rev-vdW-DF2 predicts that CH3CH2CH3 adsorbed on Mo(321) (remark: this method missed its lab check on binding energies) has a harmonic free energy of adsorption at 10 Pa (200 °C) of 0.65 eV, a harmonic free energy of adsorption at 10 Pa (300 °C) of 0.90 eV and a harmonic free energy of adsorption at 10 Pa (400 °C) of 1.13 eV.